Calculated properties

Crystal, Symmetry, Theory, Remark, Highest Γ-point phonon frequency [cm⁻¹]
Y3CuAl3Ge2, P-62m, PBEsol, without LO-TO splitting, 311
Al2SiS, I-42d, PET-OMat-S (machine-learned potential), without LO-TO splitting, 465
AgLaOSe, P4/nmm, MACE-MPA-0 (machine-learned potential), without LO-TO splitting, 423
Zn2Rh2Y, P4/mbm, MACE-MPA-0 (machine-learned potential), without LO-TO splitting, 241